DFT results

According to a mean-field microkinetic model on rev-vdW-DF2 (worse than guessing on published processes), thermal-mode ALD Ir on Ir(111) (precursor: Ir(2,4-pentanedionate)(CO)2, co-reactant: CH3OH) (doses: 10 Pa for 2 s then 100 Pa for 10 s, with 5 s purges, acac: acetylacetonate) (remark: this model missed its lab check; the model has no sink for the precursor's carbon, so any that stays limits growth; by-products leave only because the model's crowding weakens their binding; unlimited, CVD-like growth from an endless supply of gas, with solid C favoured) has a net number of Ir atoms deposited per unit area per cycle at 300 °C of 0.68 atoms/nm² and a net number of Ir atoms deposited per unit area per cycle at 400 °C of 9.2 atoms/nm².

At the a mean-field microkinetic model on RPBE//rev-vdW-DF2 (worse than guessing on published processes) level, thermally activated ALD of IrSi using Ir(CH3COCHCOCH3)3/Si2H6 cycles on IrSi(011) terminated by silicon (cell edges b < a < c) (doses: 10 Pa for 2 s then 100 Pa for 10 s, with 5 s purges, acac: acetylacetonate) (remark: this model missed its lab check; growth from the precursor alone may be false; the model has no sink for the precursor's carbon, so any that stays limits growth; no growth of IrSi; that may be false, as this functional puts deposition too far uphill) shows a net number of Ir atoms deposited per unit area per cycle at 100 °C of 0.00 atoms/nm², a net number of Si atoms deposited per unit area per cycle at 100 °C of 0.00 atoms/nm², a net number of Ir atoms deposited per unit area per cycle at 200 °C of 0.00 atoms/nm², a net number of Si atoms deposited per unit area per cycle at 200 °C of 0.00 atoms/nm², a net number of Ir atoms deposited per unit area per cycle at 300 °C of 0.00 atoms/nm² and a net number of Si atoms deposited per unit area per cycle at 300 °C of 0.00 atoms/nm².